Task: estimate the r2SCAN meta-GGA result for KLaZr2O6 (I-42m) ((001) plane strained biaxially by +1.2%).
Answer: strain perpendicular to the (001) plane -0.747 %

Task: estimate the DFT (PBE) result for KInSe2 (I-42d) ((001) plane strained biaxially by +2%).
Answer: strain perpendicular to the (001) plane -3.715 %